[r²SCAN] HfTiP2 (P-3m1): L* = 75, CIELAB red-green coordinate a* = 4, CIE b* = 5, C* = 6
[r²SCAN] Mg4Pt2Au3 (C2/m): L* = 85, CIELAB red-green coordinate a* = 2, CIE b* = 8, C* = 8